Computed values

Compound	Space group	System	Functional	Remark	Result
SrHOBr	#186	(11-20) facet, 10.4 Å thin film	HSE06	-	distance between the film's outermost nuclei 9.229 Å; shortest distance between two atoms 0.959 Å
Ga$_3$PAs$_2$	#20	(110) facet, 5.3 Å thin film	HSE06	doubtful: the cells may differ in a second way, such as a distortion that only some of them made, so their differences needn't come from the stated change	distance between the film's outermost nuclei 5.637 Å
RbHS	Cmcm	(100) surface, 9.8 Å film	HSE06	-	distance between the film's outermost nuclei 9.310 Å; shortest distance between two atoms 1.337 Å
K$_4$H$_3$F	#139	(100) facet, 13.7 Å thin film	HSE06	-	distance between the film's outermost nuclei 11.25 Å; shortest distance between two atoms 2.680 Å
Ni$_7$GaAs$_2$	#139	(100) facet, 3.6 Å thin film	r²SCAN	doubtful: the cells may differ in a second way, such as a distortion that only some of them made, so their differences needn't come from the stated change	distance between the film's outermost nuclei 3.091 Å
LaAuAsH	#156	(11-20) facet, 13.0 Å thin film	PBEsol	-	distance between the film's outermost nuclei 12.81 Å; shortest distance between two atoms 1.718 Å
KCO$_2$H	#63	(010) facet, 10.2 Å thin film	HSE06	-	distance between the film's outermost nuclei 8.738 Å; shortest distance between two atoms 1.107 Å
YbH$_2$O$_2$Cl	#11	(010) facet, 7.0 Å thin film	r²SCAN	-	distance between the film's outermost nuclei 7.760 Å; shortest distance between two atoms 0.963 Å
SrHOI	#186	(11-20) facet, 6.3 Å thin film	HSE06	-	distance between the film's outermost nuclei 5.393 Å; shortest distance between two atoms 0.960 Å
K$_2$HSBr	#11	(010) facet, 7.2 Å thin film	HSE06	-	distance between the film's outermost nuclei 5.662 Å; shortest distance between two atoms 1.345 Å
BaMgH$_4$	#63	(110) facet, 11.8 Å thin film	HSE06	-	distance between the film's outermost nuclei 10.98 Å; shortest distance between two atoms 1.856 Å
Sr2NH	R-3m	(10-10) surface, 5.4 Å film	r²SCAN	-	distance between the film's outermost nuclei 4.896 Å; shortest distance between two atoms 2.275 Å
K$_2$MgCoH$_6$	#164	(11-20) facet, 8.6 Å thin film	r²SCAN	-	distance between the film's outermost nuclei 7.769 Å; shortest distance between two atoms 1.550 Å
HCoOCl	#186	(11-20) facet, 6.6 Å thin film	HSE06	-	distance between the film's outermost nuclei 6.166 Å; shortest distance between two atoms 0.963 Å
SrAsH	#11	(110) facet, 12.6 Å thin film	HSE06	-	distance between the film's outermost nuclei 11.94 Å; shortest distance between two atoms 1.538 Å
Y$_2$SSeH$_2$	#164	(11-20) facet, 5.6 Å thin film	HSE06	-	distance between the film's outermost nuclei 4.306 Å; shortest distance between two atoms 2.022 Å
CsGaBiH	#156	(11-20) facet, 13.6 Å thin film	PBEsol	-	distance between the film's outermost nuclei 13.44 Å; shortest distance between two atoms 1.616 Å
Cs$_2$PbSbH	#11	(010) facet, 11.6 Å thin film	r²SCAN	-	distance between the film's outermost nuclei 10.25 Å; shortest distance between two atoms 1.910 Å
RbAgH$_2$Br$_4$	#23	(010) facet, 4.0 Å thin film	HSE06	-	distance between the film's outermost nuclei 2.136 Å; shortest distance between two atoms 1.705 Å
PtAu$_2$	#164	(10-10) facet, 12.2 Å thin film	r²SCAN	doubtful	distance between the film's outermost nuclei 11.30 Å
AcOH	#166	(10-10) facet, 3.6 Å thin film	PBEsol	-	distance between the film's outermost nuclei 2.590 Å; shortest distance between two atoms 2.169 Å
CaHOF	#31	(100) facet, 7.0 Å thin film	HSE06	-	distance between the film's outermost nuclei 6.159 Å; shortest distance between two atoms 0.961 Å
K$_3$ReH$_6$	#225	(110) facet, 6.0 Å thin film	PBEsol	-	distance between the film's outermost nuclei 4.618 Å; shortest distance between two atoms 1.715 Å
V$_2$Ti$_2$O$_7$	#2	(010) facet, 15.0 Å thin film	HSE06	-	distance between the film's outermost nuclei 14.39 Å
beta-SrHN	-	(110) facet, 10.4 Å thin film	r²SCAN	-	distance between the film's outermost nuclei 10.43 Å; shortest distance between two atoms 1.027 Å
K2NaCrH6	Fm-3m	(110) surface, 11.4 Å film	r²SCAN	-	distance between the film's outermost nuclei 10.77 Å; shortest distance between two atoms 1.696 Å
Cs$_2$SiH$_2$F$_4$	#12	(010) facet, 8.8 Å thin film	r²SCAN	-	distance between the film's outermost nuclei 8.258 Å; shortest distance between two atoms 1.517 Å
ZrNH	#216	(110) facet, 8.8 Å thin film	HSE06	-	distance between the film's outermost nuclei 7.712 Å; shortest distance between two atoms 1.948 Å
Rb2LiIrH6	P-3m1	(11-20) surface, 11.8 Å film	HSE06	-	distance between the film's outermost nuclei 10.97 Å; shortest distance between two atoms 1.657 Å
La4YCu5	P4/mmm	(110) surface, 7.5 Å film	r²SCAN	-	distance between the film's outermost nuclei 5.207 Å; shortest distance between two atoms 2.791 Å
AgIn$_5$Sb	#107	(100) facet, 4.9 Å thin film	PBEsol	doubtful: the cell's symmetry or starting geometry may have kept it from a lower structure	distance between the film's outermost nuclei 3.330 Å
MnP-type ZrTe	#62	(110) facet, 6.7 Å thin film	r²SCAN	doubtful: the cells may differ in a second way, such as a distortion that only some of them made, so their differences needn't come from the stated change	distance between the film's outermost nuclei 7.061 Å